First-principles data

Q: What does SevenNet-l3i5 (machine-learned potential) give for TiHfO4 (Cmmm) (-1.6% biaxial strain in the (001) plane)?
A: The cell volume per atom is 11 A^3/atom.

Task: estimate the LDA result for cubic cobalt monogermanide (F-43m).
Answer: ΔEf 0.6 eV/atom

Task: estimate the B3LYP result for HfSnSSe3 (P3m1) (at 4.5 GPa).
Answer: computed smallest valence-to-conduction band gap at the same k-point 2.273 eV

Task: estimate the vdW-DF-C09 result for trigonal SbNbBi2Cl2 (P3m1).
Answer: density of electronic states g(E) within roughly 0.2 eV on either side of the Fermi level 0.559 states/eV per atom